Simulation summary

hexagonal aluminum monosulfide (P6$_3$mc), lattice fixed to that of GaS
functional: PBE+D3(BJ)
m$_e$*: 0.53 m₀

cubic ordered Ba$_{0.5}$Sr$_{0.5}$TiO$_3$ (Fm-3m), (001)-plane biaxial strain: +2.4%
functional: GGA-PBE
m$_e$*: 0.60 m₀

rhombohedral ZrSiC$_2$ (R3m), under uniaxial strain of +1.6% in the [0001] direction
functional: GGA-PBE
m$_e$*: 0.49 m₀

monoclinic Sr$_2$HfSnO$_6$ (C2/m), at p = 12 GPa
functional: GGA-PBEsol
remark: doubtful
m$_e$*: 0.52 m₀

wurtzite gallium(III) phosphide
functional: r²SCAN
remark: doubtful
m$_e$*: 0.19 m₀
observed: GaP (F-43m): electron mass 0.25 m_e (n-type, cyclotron mass, B along [100], pulsed-field cyclotron resonance)

rhombohedral Cu$_4$PbP$_{10}$ (R3m)
functional: r²SCAN
m$_e$*: 0.21 m₀

orthorhombic MgZn$_2$O$_3$ (Cmc2$_1$)
functional: PBEsol+D3(BJ)
m$_e$*: 0.23 m₀

cubic Sc2O3 (Ia-3)
functional: GGA-PBE
m$_e$*: 1.14 m₀

orthorhombic Y$_3$In$_5$N$_8$ (Cmm2), (001)-plane biaxial strain: +2.4%
functional: LDA
m$_e$*: 0.17 m₀

orthorhombic Pb$_3$HfTi$_2$O$_9$ (Cmmm), at p = 4 GPa
functional: GGA-PBEsol
m$_e$*: 0.69 m₀

orthorhombic KLaZr$_2$O$_6$ (Pmm2)
functional: GGA-PBE
m$_e$*: 0.82 m₀

monoclinic LuGa$_3$O$_6$ (Cm)
functional: GGA-PBEsol
m$_e$*: 0.26 m₀

rhombohedral ordered AlP$_{0.375}$As$_{0.625}$ (R3m)
functional: GGA-PBEsol
m$_e$*: 0.32 m₀

orthorhombic Ga$_2$AlP$_3$ (C222), (010)-plane biaxial strain: -3%
functional: GGA-PBE
remark: doubtful
m$_e$*: 0.30 m₀

GeBi3SbS7 (P3m1)
functional: GLLB-SC
m$_e$*: 0.29 m₀

Zn2SSe (Cm), +1% biaxial strain in the (100) plane, other dimensions held
functional: r²SCAN
m$_e$*: 0.16 m₀

monoclinic ordered Ge$_{1.5}$Si$_{1.5}$N$_4$ (Cc), (001)-plane biaxial strain: +0.75%
functional: GGA-PBE
m$_e$*: 0.37 m₀

monoclinic ordered LiGa$_{0.5}$Al$_{0.5}$O$_2$ (C2/m), (010)-plane biaxial strain: -1.5%
functional: GGA-PBEsol
m$_e$*: 0.48 m₀

TaNbO5 (Pm), -0.8% biaxial strain in the (001) plane
functional: GGA-PBEsol
remark: doubtful
m$_e$*: 0.72 m₀

trigonal bismuth iodide (P-3)
functional: PBE+D3(BJ)
m$_e$*: 0.52 m₀

orthorhombic Li$_4$TeSeO$_8$ (Amm2), (001)-plane biaxial strain: +3%
functional: SCAN
m$_e$*: 0.74 m₀

orthorhombic ordered WSe$_{1.5}$Te$_{0.5}$ (Pmn2$_1$)
functional: PBE+D3(BJ)
remark: doubtful
m$_e$*: 0.42 m₀

monoclinic GeSiP$_2$O (Cc)
functional: r²SCAN
m$_e$*: 0.40 m₀

rhombohedral BiAlO$_3$ (R3m)
functional: AM05
m$_e$*: 0.31 m₀